21H-SiC, -2% (0001) biaxial strain
functional: HSE06
electron effective mass m*: 0.49 m_e
observed: unstrained SiC (phase not stated): electron mass 0.6 m_e (mean value)

rhombohedral NaScAg$_{2}$Cl$_{6}$ in R3, external pressure of 6 GPa
functional: HSE06
remark: doubtful
electron effective mass m*: 2.43 m_e

orthorhombic Ge$_{2}$H$_{6}$O$_{2}$S in Cmcm, -2.25% strain along [010], no Poisson relaxation
functional: PBEsol+D3(BJ)
electron effective mass m*: 0.76 m_e

rhombohedral GeBr$_{3}$ in R$\bar{3}$
functional: LDA
remark: doubtful
electron effective mass m*: 1.23 m_e

monoclinic C$_{2}$H$_{3}$InClN in P2$_{1}$/m, external pressure of 0.5 GPa
functional: r2SCAN+D3(BJ)
electron effective mass m*: 0.13 m_e

monoclinic C$_{8}$H$_{4}$N$_{2}$ in P2$_{1}$/c
functional: r2SCAN+D4
remark: doubtful
electron effective mass m*: 2.82 m_e

Bi2Se2S in R3m
functional: LDA
remark: doubtful: the gap is so narrow that the bands may be inverted
electron effective mass m*: 0.20 m_e

GeSc2S4 in Cmme
functional: LDA
electron effective mass m*: 0.60 m_e

half-Heusler TiPtGe in F-43m, +1.2% shear strain between [001] and [110]
functional: r²SCAN
remark: doubtful
electron effective mass m*: 0.57 m_e

SnZnHf2O6 in R3
functional: LDA
electron effective mass m*: 1.23 m_e

CsLiGeF6 in P312
functional: PBEsol
electron effective mass m*: 0.68 m_e

triclinic C$_{2}$H$_{18}$ZnN$_{2}$O$_{12}$S$_{2}$ in P$\bar{1}$, external pressure of 1 GPa
functional: r2SCAN+rVV10+SOC
electron effective mass m*: 0.79 m_e

NaAu3ZrTe4 in P-42m, -1.2% biaxial strain in the (100) plane
functional: PBEsol
electron effective mass m*: 0.29 m_e

monoclinic CsTaAs$_{2}$O$_{8}$ in C2/m, (010) plane strained biaxially by +1%, remaining dimensions unchanged
functional: r²SCAN
electron effective mass m*: 1.02 m_e

tetragonal Ba$_{4}$PbBr$_{10}$ in I4/m
functional: PBEsol
electron effective mass m*: 1.22 m_e

rhombohedral C$_{6}$H$_{18}$Cr$_{2}$N$_{12}$ in R$\bar{3}$, external pressure of 2 GPa
functional: r²SCAN
electron effective mass m*: 3.17 m_e

monoclinic CdClI in P2$_{1}$/m
functional: GLLB-SC
electron effective mass m*: 0.38 m_e

Li4Rb3KTe4 in I4mm, No. 107, -1.5% biaxial (001) strain at constant perpendicular cell length
functional: WC
electron effective mass m*: 0.23 m_e

C6H6IP in P21/m
functional: rVV10
electron effective mass m*: 1.21 m_e

tetragonal OsO$_{4}$ in I$\bar{4}$2m, external pressure of 2 GPa
functional: rSCAN
electron effective mass m*: 1.78 m_e

cinnabar (HgS)
functional: r2SCAN+D3(BJ)
remark: doubtful: two programs disagree under rev-vdW-DF2
electron effective mass m*: 0.59 m_e
observed: HgS (zinc blende, F-43m): electron mass 0.05 m_e

CO2 in Pa-3, at 1 GPa
functional: MS2
electron effective mass m*: 0.70 m_e

demicheleite-(Br) (BiSBr) in Pnma
functional: LDA
electron effective mass m*: 0.36 m_e

W2MoSe6 in P-6m2, +1.5% biaxial strain in the (0001) plane
functional: HSE06+D3
electron effective mass m*: 0.61 m_e

triclinic C$_{13}$H$_{12}$Cl$_{2}$N$_{2}$OZn in P$\bar{1}$, external pressure of 2 GPa
functional: vdW-DF-cx
electron effective mass m*: 5.03 m_e

monoclinic C$_{4}$OS$_{5}$ in Pc, external pressure of 8 GPa
functional: HSE12s
electron effective mass m*: 1.28 m_e

monoclinic Al$_{4}$InGaP$_{4}$As$_{2}$ in Cm, uniaxial strain ε = +4.5% along [001]
functional: SCAN
electron effective mass m*: 0.35 m_e

cubic K$_{3}$SbO$_{4}$ in P$\bar{4}$3n, -1.5% (001) biaxial strain
functional: r²SCAN
electron effective mass m*: 0.50 m_e

rhombohedral Ge$_{5}$Si$_{2}$ in R3m
functional: r²SCAN
remark: doubtful
electron effective mass m*: 0.24 m_e

tetragonal Ca$_{4}$Bi$_{2}$O in I4/mmm, uniaxial strain ε = +1% along [100]
functional: r²SCAN
electron effective mass m*: 0.24 m_e

hexagonal CsRbNaAs in P6$_{3}$mc, external pressure of 2 GPa
functional: LDA
electron effective mass m*: 0.13 m_e

tetragonal La$_{2}$Sb$_{2}$O$_{4}$I$_{3}$Br in I4mm
functional: OFR2
electron effective mass m*: 0.27 m_e